Calculated properties

Within r2SCAN on HSE06 geometries, Co replacing B in zinc-blende BN (charge 0, spin 1, about Cs symmetry, nucleus: N with 3 B at 1.51 to 1.55 Å and 1 Co at 1.78 Å, 1.78 Å from the atom with the most spin, mean of 2 alike) is found to have a C_Q(¹⁴N) of -0.87 MHz and an atomic spin population (Voronoi partitioning) of 0.078 electrons.
Within r2SCAN on HSE06 geometries, P replacing Si neighboring P replacing Si in Si2N2O [Cmc21, No. 36] (charge -1, spin 1/2, about C1 symmetry, nucleus: N with 2 Si at 1.71 to 1.74 Å and 1 P at 1.73 Å, 1.73 Å from the atom with the most spin) (remark: this charge is never the stable one) is found to have a C_Q(¹⁴N) of -2.56 MHz and an atomic spin population (Voronoi partitioning) of 0.071 electrons.
Within r2SCAN on HSE06 geometries, Li on Ga's site next to Si on Ga's site in wurtzite GaN [P63mc] (charge 0, spin 1/2, about Cs symmetry, nucleus: N with 3 Ga at 1.94 Å, with the most spin) is found to have a C_Q(¹⁴N) of 3.69 MHz and an atomic spin population (Voronoi partitioning) of 0.716 electrons.
Within r2SCAN on HSE06 geometries, Cd on Si's site in beta-Si3N4 [P63/m] (charge 0, spin 1, about Cs symmetry, nucleus: N with 2 Si at 1.73 Å and 1 Cd at 2.10 Å, with the most spin) is found to have a C_Q(¹⁴N) of 4.17 MHz and an atomic spin population (Voronoi partitioning) of 0.685 electrons.
Hf replacing Al neighboring Zn replacing Al in wurtzite AlN [P63mc, No. 186] (charge -1, spin 1/2, about Cs symmetry, nucleus: N with 3 Al at 1.87 to 1.89 Å and 1 Hf at 2.13 Å, 2.13 Å from the atom with the most spin) was studied in PBEsol on HSE06 geometries, where its C_Q(¹⁴N) equals 0.52 MHz and its atomic spin population (Voronoi partitioning) equals 0.046 electrons.